Simulation summary

Within LDA, MnAl (Pm-3m) (on the lattice of MnPt) (remark: doubtful) is found to have a density of states within about 0.2 eV of the Fermi energy of 1.255 states/eV per atom, a Fermi velocity averaged over the Fermi surface of 2.345 10⁵ m/s and a spin polarization near the Fermi level of -25.58 %.
Within PBE, Hf2GeSiTe2 (P-4m2) (+3% biaxial strain in the (001) plane, other dimensions held) (remark: doubtful) is found to have a density of states within about 0.2 eV of the Fermi energy of 0.098 states/eV per atom.
Sn₆PbSi₃ (Cm) (-4.5% uniaxial strain along [100], other dimensions held) was studied in r2SCAN, where its density of states within about 0.2 eV of the Fermi energy equals 0.025 states/eV per atom, its total energy per atom referenced to zero strain equals 21.32 meV/atom and its uniaxial stress (tension positive) equals -5.051 GPa.
Within LDA, TaNb₂N₃ (P6̄m2) (+1.5% biaxial strain in the (0001) plane) is found to have a density of states within about 0.2 eV of the Fermi energy of 0.112 states/eV per atom, a total energy per atom referenced to zero strain of 11.68 meV/atom and an avg. in-plane stress (+ = tension) of 11.65 GPa.